Computed values

An O atom (bonded to 3 In and 1 Ga; 3.74 Å from the defect) at an O vacancy (charge +2; the missing O was bonded to 2 In and 1 Zn; nearest metals In at 2.3 Å, In at 2.4 Å, Zn at 2.8 Å, In at 2.8 Å and In at 3.1 Å) in amorphous phase of In-Ga-Zn-O with 2:1:2 cation stoichiometry was studied in LAK on r²SCAN geometries (remark: such values missed their lab check; a learned potential made the glass), where its oxygen-17 quadrupolar coupling C_Q equals -2.28 MHz. gas-phase negative ion formation via e⁻ + NbF$_{2}$Cl → NbFCl⁻ + F was studied in CCSD(T)//ωB97X-D3(BJ) (remark: not checked against measurements; a ground state's spin is unsure), where its reaction threshold energy from thermochemistry at 0 K equals 4.63 eV. Within HSE06 on r²SCAN geometries, an In atom (bonded to 5 O; 3.75 Å from the defect) at an O vacancy (charge 0; the missing O was bonded to 1 In, 1 Ga and 2 Zn; nearest metals Ga at 1.7 Å, Zn at 1.9 Å, Zn at 2.0 Å, In at 2.9 Å and Ga at 3.2 Å) in amorphous phase of In-Ga-Zn-O with 4:2:3 cation stoichiometry (remark: such values missed their lab check, which had only other elements; a learned potential made the glass) is found to have a ¹¹⁵In quadrupolar coupling constant C_Q of 216 MHz. The reaction O-Si(SiCl3)Cl2* + H2O + H2O → O-Si(SiCl3)Cl(OH)* + HCl + H2O (co-reactant's ligand exchange; following O-H* + Si2Cl6 → O-Si(SiCl3)Cl2* + HCl; the grafted Si is bonded to one O of the surface; SiCl3 = trichlorosilyl) on OH-terminated α-cristobalite SiO$_{2}$(101), 4.9 single SiOH/nm² (slab model with a 1.63 nm² lateral cell) was studied in r²SCAN+rVV10, where its ΔE$_{ZPE}$ of the intrinsic activation barrier (adsorbed state → TS) equals -0.04 eV, its ZPE(TS) − ZPE(separated reactants) equals 0.16 eV, its zero-point correction to the co-adsorption energy of both molecules before reaction equals 0.20 eV and its zero-point energy correction to the reaction energy from the separated reactants to the separated products equals -0.05 eV. Within CCSD(T)//ωB97X-D3(BJ), gaseous CFBr3 (name: tribromofluoromethane) (remark: not checked against measurements) is found to have an adiabatic ionization energy (AIE) including structural rearrangement of the cation of 10.39 eV, a vertical electron affinity of 0.32 eV, an adiabatic electron affinity (AEA) of 1.33 eV and an anion vertical detachment energy of 2.69 eV. a freestanding (001)-oriented tetragonal Hf$_{0.5}$Zr$_{0.5}$O$_{2}$ (P42/nmc) thin film with a thickness of 6 cation layers (Miller indices referred to a 3.6 × 3.6 × 5.2 Å cell, alternating Hf and Zr planes, 1 HCl adsorbed per 26 Å² cell on each surface) was studied in r²SCAN on r²SCAN+rVV10 geometries (remark: not checked against measurements), where its total energy of the corresponding bulk phase relative to the bulk m-phase (P21/c) equals 113.7 meV per cation. Within DD-PBE0 on HSE06 geometries, the point defect Mg$_\text{In}$ in bixbyite indium oxide in Ia$\bar{3}$ (charge 0, spin 1/2, on the In site with 6 O at a mean 2.19 Å, about C2 symmetry, nucleus: In with 6 O at 2.17 to 2.23 Å, 2.23 Å from the atom with the most spin, mean of 2 alike) (remark: a lower, rearranged state exists) is found to have a ¹¹⁵In nuclear quadrupole coupling constant of 150 MHz and a Voronoi atomic spin population ρ of -0.004 electrons. the gas-phase dissociative ionization e⁻ + AlPhCl → AlPh⁺ + Cl + 2 e⁻ was studied in PBE0-D3(BJ)//ωB97X-D3(BJ) (remark: not checked against measurements), where its reaction threshold energy from thermochemistry at 0 K equals 11.14 eV. Within r²SCAN+rVV10, the reaction Si-O + H2O → Si-OH + H-O of one molecule with one Si-O bond in amorphous Si$_{36}$F$_{8}$O$_{68}$ representing fluorosilicate glass (SiOF) with 7 at.% F (at the saddle point for breaking a typical 1.62 Å bond between the Si under attack (4 O neighbors) and the leaving O (2 Si neighbors, bond angle 150°)) (remark: the glass is a bond-switching model) is found to have an imaginary wavenumber ν̃‡ with the spectator glass atoms fixed of 337 cm^-1, a Si···O separation of the attacked centre and the leaving atom of 1.95 Å, a Si–O distance (attacked atom to the molecule's O) of 1.79 Å, a distance between the O of the molecule and the transferred H of 1.35 Å and a distance between the leaving-group oxygen and the transferring hydrogen of 1.09 Å. The point defect Cl$_\text{i}$ in rutile germanium dioxide (best-case growth conditions for incorporation, μ_Cl = -1.2 eV with the elemental standard state as zero) was studied in r²SCAN with HSE06 band edges + a polaron self-interaction correction (remark: a lower state may be missing; not checked against measurements), where its defect formation energy of the 0 charge state for E$_{F}$ at the valence band edge equals 10.36 eV. A surface O atom (bonded to 2 Al, and to Mo of the adsorbate; accepting an H bond from O; 0.1 Å above the adsorbate-free surface's top heavy atom) beside the adsorbed product of the step O-H* + Mo(NtBu)2(NMe2)2 → O-Mo(NtBu)2(NMe2)* + HNMe2 on hydroxylated α-Al$_{2}$O$_{3}$(0001) (15.3 bridging OH/nm²) (surface coverage 0.73 nm⁻²) was studied in PBEsol ΔSCF on r²SCAN+rVV10 geometries (remark: its lab check passed, but had no case like this; the product may have lower forms), where its O 1s core-level binding energy (CLBE, from the surface's pre-adsorption vacuum level, aligned to one measured peak) equals 534.42 eV and its O 1s core-level shift with respect to the substrate line equals 0.08 eV. Within r2SCAN, monoclinic (P21/c) Hf0.5Zr0.5O2 with La on 3.12% of the cation sites, Sc on 3.12% of the cation sites and compensating vacancies on 1.56% of the O sites (stress-free, one quasi-random Hf15Zr15LaScO63 cell) is found to have a mean static relative permittivity at constant strain of 19.3, a minimum principal static dielectric constant (clamped, constant strain) of 16.3, a median principal value of the static relative permittivity tensor, constant strain of 20.3 and a largest principal low-frequency dielectric constant, clamped (fixed strain) of 21.4.